First-principles data

Compound & Case & Functional & Remark & ΔV (electrostatic potential averaged over atomic sites, layer 5 − layer 4, counted from the bottom) [mV] & Areal density of electrons transferred upward from layer 4 to layer 5 [×10¹² cm⁻²] & ΔV (electrostatic potential averaged over atomic sites, layer 6 − layer 5, counted from the bottom) [mV] & Areal density of electrons transferred upward from layer 5 to layer 6 [×10¹² cm⁻²] \\
\hline
a 6-layer stack of WS2 in AbA CaC AbA BcB AbA BcB stacking & sites lettered from the bottom, anions in capitals & r2SCAN+rVV10 & not checked against measurements & 53.9 & -1.73 & -60.3 & 1.72 \\